DFT results

| Formula | Functional | Remark | Result |
|---|---|---|---|
| NaCl-type LaTe | DFT (r2SCAN) | - | exothermicity of the reaction with Mg(s) 0.00 eV per Mg atom; mass of Mg taken up in step 1 relative to initial sample mass 0.0 % |
| film of TlI(001) on SrTiO3(110) | r²SCAN+rVV10 | - | ideal work of separation 0.546 J/m2; shortest interfacial contact distance 2.39 angstrom; interface dipole -0.169 eV |
| film of Mn3Ga(100) on MnGa(110) | r²SCAN+rVV10 | - | ideal work of separation 3.29 J/m2; shortest interfacial contact distance 2.63 angstrom; contact potential difference (CPD) -0.0733 eV |
| film of TiRu(110) on CuInTe2(110) | r²SCAN+rVV10 | - | shortest interfacial contact distance 2.52 angstrom; interface dipole 0.314 eV |
| Th2N2Te(101)/SnO2(110) heterointerface | r²SCAN+rVV10 with HSE06 band edges | - | valence band offset of Th2N2Te with respect to SnO2 3.35 eV; conduction band offset of Th2N2Te with respect to SnO2 2.54 eV |
| film of PrBr3(10-10) on GdTaO4(010) | r²SCAN+rVV10 | - | ideal work of separation 0.365 J/m2; shortest interfacial contact distance 2.44 angstrom; interface dipole 0.353 eV |
| film of NbP(103) on ScBO3(10-14) | r²SCAN+rVV10 | - | shortest interfacial contact distance 2.20 angstrom; interface dipole 0.520 eV |
| tetragonal ZrO2(100)/KErTe2(10-11) heterointerface | r²SCAN+rVV10 with HSE06 band edges | 4f levels left out | valence band offset of ZrO2 with respect to KErTe2 -2.62 eV; conduction band offset of ZrO2 with respect to KErTe2 1.42 eV |